First-principles data

Zn2Sr2As3 [C2/m] was studied in DFT (PBE), where its E_f equals -0.79 eV per atom.
CuCaN [P4_2/mmc] was studied in r²SCANh, where its magnetic moment equals 0.00 μ_B/atom.